Compound	Case	Theory	Remark	avg. reaction energy, zero to current coverage [eV]
initially clean α-MoO3(010) surface with 5.4 O atoms per nm² each replaced by 2 F	reaction O(surface) + F2(g) → 2 F(surface) + 1/2 O2(g), surface unit cell of 1.29 nm²	r2SCAN+rVV10	not checked against measurements; a rebuilt layer, which a real surface needn't reach; the slab may be too thin	-3.61